According to GGA-PBEsol, Ga4NPAs2 (space group P-42m) has a formation enthalpy of -0.22 eV per atom.

According to GGA-PBEsol, HfLa2MgO6 (space group #12) has a formation enthalpy of -3.39 eV per atom.

According to vdW-DF2, As2S2Te (space group #160) has a formation enthalpy of -0.09 eV per atom.

According to HSE, NaCuGa2O4 (space group P-6m2) has a formation enthalpy of -1.50 eV per atom.

According to MACE-MPA-0 (machine-learned potential), Cd3Mg3Se5Te (space group #156) has a formation enthalpy of -0.89 eV per atom.

According to GGA-PBEsol, C5Ti6 (space group #12) has a formation enthalpy of -0.94 eV per atom.

At the DFT-LDA level, AgB2CuS4 (space group #82) (remark: doubtful: it includes the strain energy of another functional's geometry) shows a formation enthalpy of -0.40 eV per atom.

At the HSE level, Al4Ru5Ta (space group #123) (remark: doubtful: it includes the strain energy of another functional's geometry) shows a formation enthalpy of -0.86 eV per atom.

At the GGA-PBEsol level, BaPt2 (space group Fd-3m) shows a formation enthalpy of -0.77 eV per atom.

At the MS0 level, As2Se5 (space group #43) (remark: doubtful: it includes the strain energy of another functional's geometry) shows a formation enthalpy of -0.07 eV per atom.

According to optB88-vdW, Hg5S4Se (space group R3m) (remark: doubtful: it includes the strain energy of another functional's geometry) has a formation enthalpy of -0.16 eV per atom.

At the PET-OMAD-S (machine-learned potential) level, GaHfInN4Zn (space group #6) shows a formation enthalpy of -0.59 eV per atom.